DFT results

1. amorphous HfO2 with 6.7 OH per nm², carrying the product of O-H* + Ru(PhEt)(Et-chd) → O-Ru(PhEt)(Et-chd·H)*, reaction Ru(PhEt)(Et-chd·H)* + H2 → RuH(PhEt)* + Et-chd·H2, 1.19 nm² cell: optB88-vdW//r2SCAN+rVV10 (remark: not checked against measurements; a lower path may exist; one patch of a glass that a learned potential made; the precursor's own reaction is doubtful; the saddle may be that of another motion) activation barrier from the adsorbed state 1.03 eV, ETS − E(separated reactants) 0.83 eV
2. clean TiN (100) facet, reaction Cu(dmap)2 → C10H23CuN2O2* + H* (by C-H scission, with the H going to the surface's N; Cu(dmap)2 = bis(1-dimethylamino-2-propoxo)copper), simulation cell cross-section 1.78 nm²: rev-vdW-DF2//r2SCAN+rVV10 (remark: r2SCAN+rVV10 missed its lab check on barriers; the adsorbed molecule has a nearly broken bond) activation barrier from the adsorbed state 1.40 eV